DFT results

r2SCAN predicts that G-phase Ti6Ni16Ge7 has an average Ti Bader charge of 1.39 e, an average Ni Bader charge of -0.47 e and an average Ge Bader charge of -0.13 e.
r2SCAN gives SrB2S4 (I4/m) an average Sr Bader charge of 1.63 e, an average B Bader charge of 1.64 e and an average S Bader charge of -1.23 e.
r2SCAN+rVV10 predicts that CsRb2TlCl6 (R-3) has an average Cs Bader charge of 0.87 e, an average Rb Bader charge of 0.88 e, an average Tl Bader charge of 1.41 e and an average Cl Bader charge of -0.67 e.
r2SCAN gives CsIrHF6 (P1) an average Cs Bader charge of 0.96 e, an average Ir Bader charge of 2.14 e, an average H Bader charge of 0.75 e and an average F Bader charge of -0.64 e.
r2SCAN predicts that Au5In2Ge2 (C2/m) has an average Au Bader charge of -0.52 e, an average In Bader charge of 0.79 e and an average Ge Bader charge of 0.51 e.
r2SCAN+U gives CuP2O6 (copper metaphosphate) (C2/c) an average Cu Bader charge of 1.37 e, an average P Bader charge of 3.89 e and an average O Bader charge of -1.52 e.
r2SCAN gives Gd3Mg3InGa2 (P-62m) an average Gd Bader charge of 1.31 e, an average Mg Bader charge of 1.36 e, an average In Bader charge of -3.00 e and an average Ga Bader charge of -2.51 e.
r2SCAN+U+rVV10 predicts that HgCrSbCl6 (P312) has an average Hg Bader charge of 0.06 e, an average Cr Bader charge of 1.65 e, an average Sb Bader charge of 1.70 e and an average Cl Bader charge of -0.57 e.
r2SCAN+rVV10 predicts that W(BO3)2 (C2/m) has an average W Bader charge of 3.30 e, an average B Bader charge of 2.44 e and an average O Bader charge of -1.36 e.
r2SCAN predicts that Ca2Cu3Zn (Fmmm) has an average Ca Bader charge of 1.39 e, an average Cu Bader charge of -0.75 e and an average Zn Bader charge of -0.53 e.
r2SCAN predicts that Sc3Cu2Au (P4/mmm) has an average Sc Bader charge of 1.55 e, an average Cu Bader charge of -1.47 e and an average Au Bader charge of -1.69 e.
r2SCAN gives Ba5Ni2 (C2/c) an average Ba Bader charge of 0.68 e and an average Ni Bader charge of -1.69 e.